Formula & Space group & System & Theory & Remark & Result & experiment \\
\hline
HfS$_3$SeSn & No. 156 & +1.2% [1$\bar{1}$00] uniaxial strain & rev-vdW-DF2 & - & mean transverse strain -0.277 % & - \\
Rb2Sn2Cl3I3 & Pmmm & at 0.5 GPa & HSE06 & - & calculated smallest direct gap 0.578 eV & - \\
Nb3CrN4 & Imm2 & -1.5% biaxial strain in the (010) plane, other dimensions held & RPBE & - & density of states at the Fermi level 0.347 states/eV per atom & - \\
magnesium scandium tantalum oxide (Mg$_2$ScTaO$_6$) & No. 25 & - & PBE & - & mean electron effective mass 0.48 electron masses & - \\
EuCu$_6$Al$_6$ intermetallic & No. 12 & - & PBE+U & - & lattice constant a 10.06 Å; lattice constant b 8.846 Å; lattice constant c 5.091 Å; β of the conventional cell 120.0 ° & - \\
indium aluminum nitride (InAl$_3$N$_4$) & No. 156 & at a pressure of 15 GPa & PBEsol & - & change in volume -6.962 % & - \\
ordered In$_{0.5}$Ga$_{0.5}$AlO$_3$ & #8 & - & PBEsol & - & shortest distance from Al to its first shell of neighbours 1.751 Å; longest distance from Al to its first shell of neighbours 1.808 Å & - \\
cubic GaMn$_3$ & No. 225 & - & PBE & not the ground state & lattice constant a 5.752 Å; density 8.187 g/cm³; mean distance to the nearest neighbour 2.491 Å; shortest distance from Mn to its first shell of neighbours 2.491 Å; longest distance from Mn to its first shell of neighbours 2.491 Å & GaMn3 (D0_3, Fm-3m): a = 5.91 Å (cubic, out-of-plane parameter, film on V (001)); GaMn3 (tetragonal, I4/mmm): density = 7184 kg/m³ (300 K, from X-ray cell) \\
Ni$_3$In$_2$Bi$_2$ intermetallic & No. 12 & - & PBEsol & - & volume 19 Å³ per atom & - \\
rubidium copper telluride (RbCuTe) & No. 129 & under biaxial strain of +1% in the (001) plane & PBEsol & - & energy relative to the unstrained cell 0.764 meV/atom; mean in-plane stress, positive in tension 0.459 GPa & - \\
Nb2CSi & Pmmn & at 4 GPa & PBE & - & density of states within about 0.2 eV of the Fermi level 0.581 states/eV per atom & - \\
SSeV & No. 187 & under biaxial strain of +2% in the (0001) plane, other dimensions fixed & r²SCAN+rVV10 & - & calculated band gap 0.0 eV & - \\